DFT results

We ran TASK on an N vacancy near the interface of pseudomorphic Al0.25Ga0.75N on GaN(0001) (1.0 Å into the Al0.25Ga0.75N from interface 1, the Ga face, (0001), of GaN against Al0.25Ga0.75N, at a site bonded to 4 Ga) (remark: one site in one model; one charge is only metastable; the same calculation in HSE06 missed its lab check) and found that its defect transition level (+2/+1) above EV of GaN is -0.09 eV.
We ran transition-state theory on r2SCAN+rVV10 on the reaction [CH3O3S]* + Ru(tmm)(CO)3 → [CH3O3S]Ru(tmm)(CO)2* + CO (Ru(tmm)(CO)3 = tricarbonyl(trimethylenemethane)ruthenium) at a full inhibitor layer of methanesulfonic acid (bound by MeSO3H + NH2* → CH3SO3* + NH3; 3.4 per nm²) on amorphous Si3N4 with 4.3 NH2 and 4.3 NH per nm² (1.16 nm² cell, gas at 10 Pa) (remark: not checked against measurements; an unconfirmed saddle; its edge-sharing tetrahedra may be unusually reactive; one patch of a glass that a learned potential made; the slab has a lower form; with estimated vibrations) and found that its Arrhenius activation energy referenced to the adsorbed state at 250 °C is 1.95 eV, its log10 A (s⁻¹), reaction from the adsorbed state, 250 °C is 13.5, its log10[k(250 °C)/s⁻¹] for the adsorbed precursor state reacting is -5.4, its log10(k_rev/s⁻¹) at 250 °C is 9.5 and its log10 of the reactive uptake coefficient at 250 °C is -17.5.
When Ni-doped polar orthorhombic HfO2 (Pca2₁) with Ni on 9.38% of cation sites and charge-compensating vacancies on 4.69% of O sites (0 GPa, Hf29Ni3O61 quasirandom supercell, single configuration, single domain, 1-axis on the long axis, 3-axis on the polarization vector as defined from cubic fluorite) is calculated with r2SCAN+rVV10 (remark: not checked against measurements), the piezoelectric constant e33 is -1.01 C/m2, the piezoelectric constant e31 is -0.50 C/m2, the piezoelectric constant e32 is -0.87 C/m2, the piezoelectric constant e15 is 0.04 C/m2 and the piezoelectric constant e24 is 0.83 C/m2.
When dissociative electron attachment to gas-phase Se(CF3) giving CF3⁻ and Se is calculated with CCSD(T)//ωB97X-D3(BJ) (remark: not checked against measurements), the reaction threshold energy from thermochemistry at 0 K is 0.81 eV.